Calculated properties

Within r2SCAN+rVV10, Ca2LaYSe4 [P2/m] is found to have an E_f of -2.20 eV per atom.
GeNi₃Si₂Ti₃ [No. 189] was studied in r²SCAN, where its E_f equals -0.77 eV per atom.
Ag₆Au₅Sb [No. 71] was studied in r²SCAN, where its E_f equals -0.03 eV per atom.
Within r²SCAN, Al₃Au₄MgSr₂ [No. 115] is found to have an E_f of -0.68 eV per atom.
Within r²SCAN, EuHf₂N₃ [No. 164] is found to have an E_f of -1.83 eV per atom.
Within r2SCAN+rVV10, GeScSe₅Sr₂ [No. 36] is found to have an E_f of -1.66 eV per atom.
CrGaNiRu [No. 216] was studied in r²SCAN, where its E_f equals -0.20 eV per atom.
H₄RuY [No. 14] was studied in r²SCAN, where its E_f equals -0.55 eV per atom.
Hf₃Rh₃Ti₂ [No. 193] was studied in r²SCAN, where its E_f equals -0.72 eV per atom.
Cl₂CuFRb [No. 140] was studied in r²SCAN, where its E_f equals -1.69 eV per atom.
Cs2SnSe2S [C2/m] was studied in r2SCAN+rVV10, where its E_f equals -1.13 eV per atom.
Within r²SCAN, Cs2NaCdF6 [Fm-3m] is found to have an E_f of -2.57 eV per atom.